Formula, Space group, Functional, Result
intermetallic Ba₄Sr₅Ca₂, "C2/m, No. 12", r²SCAN, smallest barium–barium separation d_min 4.01 angstrom; smallest calcium–calcium separation d_min 4.11 angstrom; smallest strontium–strontium separation d_min 4.11 angstrom
Zn₂Sn₃O₈ (zinc tin oxide), "P6₃mc, No. 186", r²SCAN, distance between the nearest zinc and oxygen atoms 2.00 angstrom; distance between the nearest tin and oxygen atoms 2.04 angstrom